With derived from HSE06, and from the study of self-trapping (r²SCAN+rVV10, with the carrier's self-interaction removed), with any spin-orbit correction, we obtain for Rb₇GaBF₄Br₇ (R3m, no. 160) a theoretical energy gap, corrected for any spin-orbit coupling, minus the depth of the self-trapped hole (STH) state measured from the VBM of 1.76 eV.
Calculations on the (103) surface of Ba3Sc2Te2O12 (P-4m2) with r2SCAN yield a γ_surf of 1.21 J m-2.
With r²SCAN+rVV10, we obtain for V₅CrBeB₇As₂O₃₂ (P2, no. 3) an enthalpy of formation of -2.28 eV atom⁻¹.
Calculations on NiMg₂N₂ (R3̄m, no. 166) with r²SCAN+rVV10 yield a cell volume per atom of 13.2 Å3/atom.
With r2SCAN, we obtain for TiTaVIr₃Ge₂Bi (Cm, no. 8) a calculated density of 12.26 g/cm³, an energy above the convex hull of competing phases of 84 meV/atom and an E_coh per atom of 5.97 eV atom⁻¹.
Calculations on Ga₁₆AuNi₇S₃₂ (C2/m, no. 12) with r²SCAN+rVV10 yield a maximum local magnetic moment of 1.41 Bohr magnetons, a magnetic polarization J of 0.00 T and an energy change from FM to the most stable non-FM ordering of -18 meV per magnetic atom.
Calculations on rock-salt YN (Fm-3m) with r²SCAN+rVV10 yield a calculated density of 5.87 g/cm³, an energy above the convex hull of competing phases of -345 meV/atom and an E_coh per atom of 6.61 eV atom⁻¹. Experiment gives it a density of 5.9 g/cm³ (cubic, theoretical density) and a cohesive energy of 1197 kJ/mol (heats of formation).
With r2SCAN, we obtain for Nb₈AsS (P4mm, no. 99) an enthalpy of formation of -0.37 eV atom⁻¹.
With EOM-CCSD, we obtain for Ca₃SrO₄ (Pm3̄m, no. 221) a mean F-center absorption energy (EOM-CCSD) of 4.30 eV, a lowest F-center absorption energy (EOM-CCSD) of 4.30 eV and a F-band splitting from EOM-CCSD of 0.00 eV.
Calculations on Os₄RuFe₃ (Amm2, no. 38) with r2SCAN yield an enthalpy of formation of 0.11 eV atom⁻¹.
With r2SCAN, we obtain for Al₂Nb₂C (P6₃/mmc, no. 194) a magnetic moment of 0.00 μB per atom.
Calculations on Zr₂Rb₂S₃ (R3̄m, no. 166) with rev-vdW-DF2 yield a magnetic moment of 0.00 μB per atom.
Calculations on Sc₈Gd₇BaHO₁₅ (Cm, no. 8) with r2SCAN (remark: the magnetic order is undecided) yield a maximum local magnetic moment of 6.88 Bohr magnetons and an energy change from FM to the most stable non-FM ordering of -2 meV per magnetic atom.
With r²SCAN+rVV10, we obtain for a (110)-oriented surface of AlCuSi₂N₄ (I4̄, no. 82) an ionization energy of 5.13 eV.
With r2SCAN, we obtain for ReW₅TaSc₂ (I4mm, no. 107) an enthalpy of formation of -0.06 eV atom⁻¹.
With HSE06, we obtain for MgLiNaSiTe₄ (I4̄, no. 82) a theoretical energy band gap of 2.27 eV.